First-principles data

When Li on Sr's site in Sr2ScGaO5 [Ima2] (in the growth that favours it most) is calculated with r2SCAN with HSE06 band edges (remark: further charges may be stable), the defect formation energy of the 0 charge state for EF at the valence band edge is 2.12 eV and the defect formation energy of the -1 charge state for EF at the valence band edge is 2.97 eV. We ran r2SCAN with HSE06 band edges on Va_Sn in HfSnO4 [Cmmm, no. 65] (defect formation energy minimized over growth conditions) and found that its defect formation energy of the +4 charge state for EF at the valence band edge is 5.69 eV, its defect formation energy of the +3 charge state for EF at the valence band edge is 6.03 eV, its defect formation energy of the +1 charge state for EF at the valence band edge is 6.91 eV, its defect formation energy of the 0 charge state for EF at the valence band edge is 8.23 eV, its defect formation energy of the -1 charge state for EF at the valence band edge is 9.91 eV and its defect formation energy of the -2 charge state for EF at the valence band edge is 11.95 eV. When N_I in ThNI [P4/nmm, no. 129] is calculated with r2SCAN+rVV10 with HSE06 band edges, the no. of unpaired e⁻ (charge +4) is 0.00, the no. of unpaired e⁻ (charge +2) is 0.00, the no. of unpaired e⁻ (charge +1) is 1, the no. of unpaired e⁻ (charge 0) is 0.00 and the no. of unpaired e⁻ (charge -2) is 0.00. When N_Se in KCuZrSe3 [Cmcm, no. 63] (Wyckoff position 8f (0, 0.38, 0.55), at the chemical potential limit most favorable to the defect) is calculated with r2SCAN with HSE06 band edges, the defect formation energy of the 0 charge state for EF at the valence band edge is 1.48 eV and the defect formation energy of the -1 charge state for EF at the valence band edge is 1.48 eV. We ran r2SCAN with HSE06 band edges on Cu_Si in zincblende SiC and found that its E_ZPL (hole capture, initial charge -1) is 1.59 eV, its E_rel (h⁺ capture at q = -1) is 0.23 eV, its mean phonon energy Eph for capture of a hole by the -1 charge state is 77 meV, its lower bound on the electron–phonon coupling strength (Huang–Rhys S) for hole capture at defect charge -1 is 3.0, its classical NMP hole-capture barrier (initial charge state -1) is 2.00 eV and its Eem (radiative h⁺ capture, initial charge -1) is 1.36 eV. We ran HSE on Ag2FeSnSe4(100) [Pmn21, no. 31] (terminated by a half-occupied layer of Ag2Se2 over FeSnSe2, from the bulk band edges) and found that its E_vac − E_VBM is 6.0 eV. We ran PBE0 on B on Mg's site next to Ga on Mg's site in MgO [Fm-3m] (remark: B_Mg–Ga_Mg(-2) has rearranged away from the named sites; B_Mg–Ga_Mg(-3) has rearranged away from the named sites; the host may rearrange around B_Mg–Ga_Mg(-3); some electrons of B_Mg–Ga_Mg(-3) may be the host's own) and found that its ε(−3/−2) − Ev is 6.80 eV. When a random alloy of Ti0.5Sn0.5S2 [Fd-3m, no. 227] is calculated with r²SCAN, the cell volume per atom is 22 Å³/atom. When the (001) surface of LaRhIrGe2 [P4/nmm] (ending in half a plane of La over Ge) is calculated with r²SCAN, the E_vac − EF is 2.2 eV. When N_S in La3BeAlS7 [P63, no. 173] (Wyckoff position 6c at (0.08, 0.22, 0.55)) is calculated with HSE, the ε(−1/+1) − Ev is 1.07 eV and the Ec − ε(−1/+1) is 1.93 eV. We ran r²SCAN on the (11-23) surface of ScRh3Si7 [R-3c] (ending in Si over Sc) and found that its E_vac − EF is 4.4 eV. We ran r2SCAN+rVV10 on C5H6O7U [P21, no. 4] and found that its exfoliation energy per unit area is 11.1 meV/Å^2, its E_exfoliation is 24 meV per atom, its exfoliation energy without layer relaxation is 13.5 meV/Å^2 and its ionisation energy I of the free-standing layer is 7.60 eV.